DFT results

tetragonal K₂TaBr₆ [I4/mmm, tetragonal] | r²SCAN+rVV10 | density: 4.37 g/cm^3 | cohesive energy per atom: 3.58 eV atom⁻¹
hexagonal Hf₆IrAs₂ [P-62m, hexagonal] | r²SCAN | E_f: -0.84 eV atom⁻¹
tetragonal KNaRh₄As₄ [P4/mmm, tetragonal] | r²SCAN | bulk modulus: 54 GPa
tetragonal TlCuS [P4/nmm, tetragonal] | HSE | theoretical min. direct gap: 1.54 eV
orthorhombic Hf₃Ni₄Ge₄ [Immm, orthorhombic] | r²SCAN | density: 10.91 g/cm^3 | signed distance to the hull of all other phases (positive above): 17 meV/atom | cohesive energy per atom: 5.52 eV atom⁻¹ | total DOS at the Fermi energy: 0.30 per eV per atom
litharge-type SnO | GGA-PBE | density: 5.90 g/cm^3 | signed distance to the hull of all other phases (positive above): -13 meV/atom | cohesive energy per atom: 4.41 eV atom⁻¹ [expt.: density = 6.45 g/cm³ (tP4), cohesive energy = 4.3188 eV per atom (tetragonal, 0 K)]
triclinic Zn₅(ClO₄)(NO₃)₉ [P1, triclinic] | r²SCAN+rVV10 | magnetization M: 0.00 Bohr magnetons per atom
hexagonal LaPt₂Al₃ [P6/mmm, hexagonal] | r²SCAN | E_f: -1.05 eV atom⁻¹